Pt9Ga2Sn (space group P-3m1, #164) | DFT-PBEsol | volume: 15.2 Å³ per atom
Li18Si7Ge (space group P3m1) | DFT-PBE | energy of formation: -0.26 eV per atom
chalcopyrite CuGaSe2 (space group I-42d, #122), (110) facet, film thickness 8.0 Å | DFT-PBE | ionization potential: 5.15 eV
TiWCN (space group P3m1, #156), (11-20) facet, film thickness 4.3 Å | DFT-PBEsol (remark: doubtful: it includes the strain energy of another functional's geometry) | surface energy: 3.50 J/m²
NbRu2Al (space group P4/mmm, #123) | DFT-PBE | density of states within about 0.2 eV of the Fermi level: 0.312 states/eV per atom | mean Fermi velocity: 4.393 10⁵ m/s | shear modulus (Hill average): 108.2 GPa | Young's modulus (Hill average): 279.1 GPa | elastic constant C11: 359.6 GPa | elastic constant C12: 151.0 GPa
CsCl-type KI, Te substitutional on I (Te_I), 1 in every 16 substituted | revPBE+D3(BJ) | net spin moment of the cell: 1 μB | largest spin moment on one atom: 0.691 μB
B-Ta2O5, (001) facet, film thickness 13.4 Å | SCAN | electron affinity: 5.57 eV [expt.: Ta2O5 (phase not stated): electron affinity 3.3 eV]
Ti2TaVSi4 (space group Pmm2, #25), neutral Si on the Ti site (Si_Ti) (next to 8 Si and 4 V), 32 atoms per supercell, pure elements as reference | PET-OMat-S (machine-learned potential) | defect formation energy: 2.05 eV